{"compound": "α-cristobalite SiO₂(101) at a single-silanol coverage of 4.9 groups/nm²", "system": "etch step (*O)3Si(CH3) + Cl(g) → (*O)3Si(CH2•) + HCl(g) (Cl• taking H), 1.63 nm² cell", "method": "HSE06-D3(BJ)//r²SCAN+rVV10", "computed pre-reaction bandgap of the thin slab with surface states [eV]": 7.57, "E_HOMO − E_vac of the slab before reaction [eV]": -8.83, "lowest unoccupied orbital energy of the initial slab on the absolute vacuum scale [eV]": -1.27, "computed energy gap Eg of the thin slab with its surface states at the transition state [eV]": 2.96, "computed electronic band gap of the thin slab model at the end of the step, including surface states, with any evolved gas removed [eV]": 4.03, "vacuum-aligned highest occupied level of the product slab, free of gaseous products [eV]": -6.95}